1. Sr2O(CN2) [C2/c, monoclinic]: the Bethe-Salpeter equation for an X-ray absorption spectrum (on r2SCAN's bands) X-ray absorption cross section at the first maximum of the carbon K edge from the Bethe–Salpeter equation 12.6 Mb
2. SmCo2B2 [I4/mmm, tetragonal]: r2SCAN+rVV10 volume per atom 12.1 Å³ per atom
3. Nb4W5 [I4/mmm, tetragonal]: r2SCAN, from the optical spectrum free-carrier plasma frequency ωp 6.80 eV
4. Cu2ZnO4 [I41/amd]: Boltzmann equation in r2SCAN proportion of κL due to wave-like phonon tunnelling at 300 K (Boltzmann equation, r2SCAN) 2.00 %, κL anisotropy (max/min) at 300 K from the r²SCAN phonon BTE 4.65, 300 K lattice thermal conductivity (LTC) in the lowest-κ direction from r2SCAN Boltzmann transport calculations 6.99 W m-1 K-1, r2SCAN Boltzmann-equation mean phonon linewidth relative to frequency at 300 K 1.20 %, r²SCAN-calculated mean κph at 300 K 23.98 W m-1 K-1
5. Rb2Zn3O4 [C2/c, monoclinic]: r2SCAN, of the electrons alone, at long wavelengths birefringence δ 0.040, index of refraction (n) 1.896
6. PbSb2O6-type strontium metaantimonate [P-31m, trigonal]: Boltzmann equation in r2SCAN κL anisotropy (max/min) at 300 K from the r²SCAN phonon BTE 2.66, 300 K lattice thermal conductivity (LTC) in the lowest-κ direction from r2SCAN Boltzmann transport calculations 4.89 W m-1 K-1, r2SCAN average phonon linewidth-to-frequency ratio at 300 K 1.0 %, average lattice thermal conductivity at 300 K from the Boltzmann transport equation with r2SCAN 10.29 W m-1 K-1
7. CdAl4As4Se [R3m]: HSE06+D3 magnetization M 0.00 μ_B/atom
8. orthorhombic MgSiN2 [Pna21], temperature: 300, grain: 1000: r²SCAN c-axis κ_lat at 300 K from first-principles Boltzmann transport (r²SCAN) 60.42 W m-1 K-1; vs measured: thermal conductivity 23 W/(m K) (ceramic, 300 K)
9. CrB-type niobium monoboride [Cmcm, orthorhombic]: r2SCAN, intrinsic part, bands filled at 300 K unconventional spin Hall conductivity (r²SCAN, spin polarisation along the spin flow) 33 ħ/e S/cm, spin Hall conductivity (r2SCAN) -397 ħ/e S/cm
10. Pt5Ge [C2/m], (111) surface: r²SCAN (remark: perhaps lowered by a distortion) γ_surf 1.42 J/m2
11. Tm5Al2O2 [Imma]: r²SCAN (remark: 4f moments left out) magnetization M 0.00 μ_B/atom
12. Rb2N2Cl (11-2) surface [C2/m, monoclinic]: r2SCAN+rVV10 γ_surf 0.42 J/m2
13. Ba2GeTe2S2 (10-1) surface [P21/m, monoclinic]: r2SCAN+rVV10 ionisation energy 4.31 eV
14. Hg2BeTe3 [Cc, monoclinic]: r2SCAN+rVV10 volume per atom 29.9 Å³ per atom
15. Na2AsTe2 (010) surface [P212121, orthorhombic]: r2SCAN+rVV10 ionisation energy 4.80 eV
16. LiSiS2 [P2/m, monoclinic]: HSE magnetization M 0.00 μ_B/atom
17. CaMn2Bi2 (01-11) surface [P-3m1, trigonal]: r²SCAN γ_surf 0.68 J/m2
18. Mn2CuAl3 [Cmmm, orthorhombic]: phonons alone in PBEsol, with the spins held in order, at 300 K phonon-limited electron mean free path at 300 K 4.1 nm, phonon contribution to the electrical resistivity at 300 K 71.89 μΩ-cm
19. double perovskite neodymium magnesium titanate: r²SCAN shear modulus of elasticity 92 GPa, Young modulus 234 GPa
20. ordered V5Ge1.5Si1.5 [Fmm2, orthorhombic]: r²SCAN volume per atom 13.4 Å³ per atom
21. UWO5 [P2221, orthorhombic]: r²SCAN magnetization M 0.00 μ_B/atom
22. Rb2PdF6 [Fm-3m]: r2SCAN+rVV10 enthalpy of formation -2.37 eV atom⁻¹
23. tungsten digermanide [I4/mmm, tetragonal], start: PBEsol: G₀W₀@PBEsol electron lifetime at 2 eV (G0W0 on PBEsol) 13.7 fs, electron IMFP at 2 eV from PBEsol-based G0W0 7.7 nm, τh at 2 eV (G₀W₀, PBEsol starting point) 15.2 fs, PBEsol+G₀W₀ inelastic mean free path (IMFP) of 2 eV holes 5.7 nm, electron IMFP at 5 eV from PBEsol-based G0W0 2.3 nm
24. LuMoO4 [P2/c, monoclinic]: r2SCAN0 maximum magnetic moment on an individual atom 0.47 μ_B, magnetisation μ0M 0.00 T, energy of the lowest non-ferromagnetic order relative to the ferromagnetic state -5 meV per magnetic atom